Formula; Space group; Case; Method; Remark; Direct multiphonon capture cross-section at 300 K (hole capture at charge -3) [cm²]
wurtzite AlN; P63mc; Ca on Al's site next to a vacancy of Al, net spin 2 μB at charge -2 and 1 μB at charge -3, in a metastable form at charge -2; HISS + one-dimensional multiphonon theory with HSE06 coupling; "the pair isn't bound at some charges; from an extrapolated curve; other routes probably dominate; such values missed their lab check badly, and real capture can be far faster"; 5.1e-23